DFT results

Task: estimate the DFT-r2SCAN result for Ta2BC in Cmcm.
Answer: formation energy per atom -0.7 eV/atom

Task: estimate the AMSET without the carriers' screening of phonons (r2SCAN's bands fitted to HSE06's, with spin-orbit coupling) result for ordered In0.5Ga0.5As0.5P0.5 in R3m.
Answer: AMSET-calculated hole mobility μh at 600 K 124 cm²/Vs, p-type PF_max (AMSET, 600 K) 19.7 μW/(cm K²), AMSET-predicted Seebeck coefficient α at nh = 10¹⁹ cm⁻³ and T = 600 K 298 uV/K, maximum p-type thermoelectric figure of merit at 600 K (assumed κL) 0.64, second-best-axis μp at 600 K computed with AMSET 172 cm²/Vs and polar optical phonon scattering rate of holes in the pure crystal at 600 K 32.4 per ps